DFT results

HSE06 on r²SCAN geometries gives an O atom (bonded to 2 In and 1 Zn; 3.41 Å from the defect) at an O vacancy holding one H (charge -1; as H on metal; the missing O was bonded to 3 In and 1 Ga; nearest metals Ga at 1.9 Å, In at 2.6 Å, In at 2.7 Å, In at 3.1 Å and Ga at 3.2 Å) in low-density non-crystalline InGaZnO4 (mass density 5.53 g/cm³) (remark: such values missed their lab check; a learned potential made the glass; metals trap two of the electrons, and in HSE06 such forms are almost never as stable as charge +1; includes a lasting rearrangement of the glass) a C_Q(¹⁷O) of 4.99 MHz. r²SCAN gives an O atom (bonded to 3 In; 3.03 Å from the defect) at an O vacancy (charge 0; the missing O was bonded to 3 In; nearest metals In at 1.9 Å, In at 2.0 Å, In at 2.3 Å, In at 3.5 Å and In at 3.8 Å) in amorphous InGaZnO_x (In/Ga/Zn molar ratio 10/1/1) (remark: such values missed their lab check; a learned potential made the glass; it may ionize in a larger cell) a C_Q(¹⁷O) of 6.23 MHz and an electric field gradient asymmetry parameter of 0.20. HSE06 on r²SCAN geometries predicts that an O atom (bonded to 2 In and 2 Ga at 1.91 to 2.16 Å) in amorphous In-Ga oxide (In:Ga = 1:1) (defect-free, quenched sample 3) (remark: such values missed their lab check; a learned potential made the glass) has a C_Q(¹⁷O) of 2.73 MHz. LAK on r²SCAN geometries gives an O atom (bonded to 3 Zn at 1.85 to 1.95 Å) in a-Ga-Zn-O (cation ratio Ga:Zn = 1:5) (defect-free, quenched sample 1) (remark: such values missed their lab check; a learned potential made the glass) a C_Q(¹⁷O) of 4.44 MHz. r²SCAN predicts that an O atom (bonded to 1 In and 2 Ga; 2.60 Å from the defect) at interstitial H (charge -1; as H on metal; nearest metals In at 1.9 Å, In at 1.9 Å, Ga at 2.5 Å, Ga at 2.6 Å and In at 3.2 Å) in a-In-Ga-O (cation ratio In:Ga = 2:1) (remark: such values missed their lab check; a learned potential made the glass; usually not the lowest form at this charge; includes a lasting rearrangement of the glass) has a C_Q(¹⁷O) of 5.61 MHz and an electric field gradient asymmetry parameter of 0.34. HSE06 on r²SCAN geometries gives an O atom (neighbours Ga at 1.87 Å (which has 4 O), In at 2.15 Å (5 O), In at 2.18 Å (6 O); 2.6 Å from the defect) at an O vacancy (charge +2; the missing O was bonded to 1 In and 2 Ga; nearest metals Ga at 2.2 Å, In at 2.3 Å, Ga at 2.4 Å, Ga at 3.4 Å and Zn at 3.5 Å) in amorphous In-Ga-Zn oxide (In:Ga:Zn = 2:3:1) (remark: such values missed their lab check; a learned potential made the glass) a C_Q(¹⁷O) of 5.21 MHz and an electric field gradient asymmetry parameter of 0.76. HSE06 on r²SCAN geometries gives an O atom (bonded to 2 Ga and 1 Zn; 3.41 Å from the defect) at an O vacancy (charge 0; the missing O was bonded to 2 Ga and 2 Zn; nearest metals Zn at 1.6 Å, Ga at 1.6 Å, Zn at 2.2 Å, Ga at 2.3 Å and Ga at 3.2 Å) in amorphous Ga-Zn oxide (Ga:Zn = 5:1) (remark: such values missed their lab check; a learned potential made the glass) a C_Q(¹⁷O) of 3.45 MHz. r²SCAN gives an O atom (neighbours Ga at 1.80 Å (which has 4 O), Ga at 1.92 Å (5 O), In at 2.11 Å (5 O); 3.92 Å from the defect) at interstitial H (charge -1; as H on metal; nearest metals In at 1.8 Å, Zn at 2.1 Å, In at 2.6 Å, Zn at 2.8 Å and In at 3.0 Å) in amorphous InGaZnO_x (In/Ga/Zn molar ratio 4/1/1) (remark: such values missed their lab check; a learned potential made the glass; usually not the lowest form at this charge; the sign means little, as η is near 1) a C_Q(¹⁷O) of 4.83 MHz and an electric field gradient asymmetry parameter of 0.93. LAK on r²SCAN geometries gives an O atom (bonded to 2 Ga and 1 Zn; 2.72 Å from the defect) at an O vacancy holding two H (charge +2; as one H on metal and a hydroxyl; the missing O was bonded to 2 Ga and 1 Zn; nearest metals Ga at 1.7 Å, Ga at 2.1 Å, Zn at 2.2 Å, Zn at 3.3 Å and Zn at 3.5 Å) in a-Ga-Zn-O (cation ratio Ga:Zn = 1:1) (remark: such values missed their lab check; a learned potential made the glass) a C_Q(¹⁷O) of 4.57 MHz. HSE06 on r²SCAN geometries predicts that an O atom (bonded to 3 Ga; 2.45 Å from the defect) at an O vacancy holding two H (charge 0; as two H on metals; the missing O was bonded to 4 Ga; nearest metals Ga at 1.6 Å, Ga at 2.1 Å, Ga at 2.3 Å, Ga at 2.3 Å and Ga at 3.2 Å) in amorphous In-Ga oxide (In:Ga = 1:2) (remark: such values missed their lab check; a learned potential made the glass) has a C_Q(¹⁷O) of 5.77 MHz. r²SCAN gives an O atom (bonded to 4 In; 2.75 Å from the defect) at an O vacancy holding one H (charge +1; as H on metal; the missing O was bonded to 3 In and 1 Ga; nearest metals In at 2.0 Å, Ga at 2.0 Å, In at 2.7 Å, In at 3.3 Å and Ga at 3.6 Å) in amorphous InGaZnO_x (In/Ga/Zn molar ratio 2/1/1) (remark: such values missed their lab check; a learned potential made the glass; the sign means little, as η is near 1) a C_Q(¹⁷O) of 1.76 MHz and an electric field gradient asymmetry parameter of 0.97. LAK on r²SCAN geometries predicts that an O atom (bonded to 3 Ga at 1.87 to 1.93 Å) in a-In-Ga-O (cation ratio In:Ga = 3:1) (defect-free, quenched sample 2) (remark: such values missed their lab check; a learned potential made the glass) has a C_Q(¹⁷O) of 6.91 MHz. LAK on r²SCAN geometries gives an O atom (bonded to 2 In and 2 Ga; 3.36 Å from the defect) at an O vacancy (charge +2; the missing O was bonded to 3 Ga; nearest metals Ga at 1.9 Å, Ga at 1.9 Å, Ga at 2.4 Å, Zn at 2.7 Å and Zn at 3.1 Å) in amorphous InGaZnO_x (In/Ga/Zn molar ratio 1/3/2) (remark: such values missed their lab check; a learned potential made the glass) a C_Q(¹⁷O) of 2.26 MHz. LAK on r²SCAN geometries predicts that an O atom (bonded to 1 In and 3 Zn; 2.54 Å from the defect) at an O vacancy (charge +2; the missing O was bonded to 1 In and 3 Zn; nearest metals Zn at 2.0 Å, Zn at 2.3 Å, In at 2.4 Å, Zn at 2.6 Å and Zn at 3.3 Å) in amorphous InGaZnO_x (In/Ga/Zn molar ratio 1/1/4) (remark: such values missed their lab check; a learned potential made the glass) has a C_Q(¹⁷O) of 2.40 MHz. HSE06 on r²SCAN geometries predicts that an O atom (bonded to 1 Ga and 3 Zn; 2.78 Å from the defect) at interstitial H (charge -1; as a hydroxyl; nearest metals Zn at 2.4 Å, Ga at 2.4 Å, Zn at 2.4 Å, Zn at 2.7 Å and Zn at 2.7 Å) in a-Ga-Zn-O (cation ratio Ga:Zn = 1:2) (remark: such values missed their lab check; a learned potential made the glass; metals trap two of the electrons, and in HSE06 such forms are almost never as stable as charge +1) has a C_Q(¹⁷O) of 3.40 MHz. r²SCAN predicts that an O atom (bonded to 2 In and 2 Zn; 2.85 Å from the defect) (the higher in coupling of 2 such) at an O vacancy holding two H (charge 0; as two H on metals; the missing O was bonded to 4 In; nearest metals In at 2.3 Å, In at 2.6 Å, In at 2.6 Å, In at 2.8 Å and Zn at 3.0 Å) in amorphous In-Zn oxide (In:Zn = 1:2) (remark: such values missed their lab check; a learned potential made the glass) has a C_Q(¹⁷O) of 2.95 MHz and an electric field gradient asymmetry parameter of 0.01. r²SCAN with semicore states gives an O atom (bonded to 3 Ga at 1.85 to 1.98 Å) (the lower in coupling of 2 such) in am-Ga2O3 (defect-free, quenched sample 3) (remark: such values missed their lab check; a learned potential made the glass) a C_Q(¹⁷O) of -3.52 MHz. r²SCAN predicts that an O atom (bonded to 1 In and 2 Zn; to 1 In and 3 Zn without the defect; 2.75 Å from the defect) at interstitial H (charge -1; as H on metal; nearest metals Zn at 1.7 Å, In at 1.8 Å, Zn at 2.6 Å, Zn at 3.1 Å and Ga at 3.2 Å) in amorphous In-Ga-Zn oxide (In:Ga:Zn = 5:1:3) (remark: such values missed their lab check; a learned potential made the glass; usually not the lowest form at this charge) has a C_Q(¹⁷O) of 1.31 MHz and an electric field gradient asymmetry parameter of 0.85. HSE06 on r²SCAN geometries predicts that an O atom (bonded to 4 Zn; to 5 Zn without the defect; 2.62 Å from the defect) at an O vacancy holding one H (charge +1; as H on metal; the missing O was bonded to 4 Zn; nearest metals Zn at 2.0 Å, Zn at 2.1 Å, Zn at 2.2 Å, Zn at 2.6 Å and Zn at 3.6 Å) in a-In-Zn-O (cation ratio In:Zn = 1:5) (remark: such values missed their lab check; a learned potential made the glass; includes a lasting rearrangement of the glass) has a C_Q(¹⁷O) of 3.29 MHz. LAK on r²SCAN geometries gives an O atom (bonded to 3 In and 1 Ga; to 3 In without the defect; 3.72 Å from the defect) at an O vacancy (charge +2; the missing O was bonded to 1 In and 2 Ga; nearest metals Ga at 2.0 Å, In at 2.1 Å, Ga at 2.3 Å, Zn at 2.7 Å and In at 3.4 Å) in amorphous InGaZnO_x (In/Ga/Zn molar ratio 3/1/1) (remark: such values missed their lab check; a learned potential made the glass) a C_Q(¹⁷O) of 1.47 MHz. HSE06 on r²SCAN geometries gives an O atom (bonded to 1 In, 1 Ga and 1 Zn; 3.54 Å from the defect) at interstitial H (charge +1; as a hydroxyl; nearest metals Zn at 2.4 Å, In at 2.6 Å, In at 2.7 Å, Zn at 2.8 Å and Ga at 2.9 Å) in amorphous InGaZnO_x (In/Ga/Zn molar ratio 2/2/1) (remark: such values missed their lab check; a learned potential made the glass; the sign means little, as η is near 1) a C_Q(¹⁷O) of 5.29 MHz. LAK on r²SCAN geometries gives an O atom (bonded to 1 In, 1 Ga and 1 Zn at 1.82 to 2.08 Å) in amorphous InGaZnO_x (In/Ga/Zn molar ratio 3/2/1) (defect-free, quenched sample 1) (remark: such values missed their lab check; a learned potential made the glass) a C_Q(¹⁷O) of 5.53 MHz. LAK on r²SCAN geometries predicts that an O atom (bonded to 3 In and 1 Zn at 2.10 to 2.49 Å) in amorphous InGaZnO_x (In/Ga/Zn molar ratio 3/1/2) (defect-free, quenched sample 3) (remark: such values missed their lab check; a learned potential made the glass) has a C_Q(¹⁷O) of 3.60 MHz. r²SCAN predicts that an O atom (bonded to 1 In and 3 Zn; 3.04 Å from the defect) at an O vacancy holding two H (charge +2; as one H on metal and a hydroxyl; the missing O was bonded to 1 In, 1 Ga and 1 Zn; nearest metals Zn at 1.7 Å, Ga at 2.0 Å, In at 2.8 Å, Zn at 3.3 Å and Zn at 3.3 Å) in amorphous In-Ga-Zn oxide (In:Ga:Zn = 5:1:6) (remark: such values missed their lab check; a learned potential made the glass) has a C_Q(¹⁷O) of 1.27 MHz and an electric field gradient asymmetry parameter of 0.47.